Calculated properties

With r²SCAN + transition-state theory with a kT/h prefactor, we obtain for an unsaturated bond on a Ga atom bonded to three N atoms, close to the interface of SiO₂ on the polar faces of Al₀.₂₅Ga₀.₇₅N (0.6 Å into the Al0.25Ga0.75N from interface 1, the metal face, (0001), of Al0.25Ga0.75N against SiO2, total charge 0, reaction: among the atoms of Ga-Cl + H2O, a step that breaks Al-Cl and forms Al-O) (remark: one path at one site in one model; a more direct path may be much lower; may include a change elsewhere in the stack; the reactants have a lower arrangement; not checked against measurements) a log₁₀ of the forward reaction rate constant, s⁻¹, at 125 °C of 8.1 and a log₁₀ of the forward reaction rate constant, s⁻¹, at 400 °C of 10.3.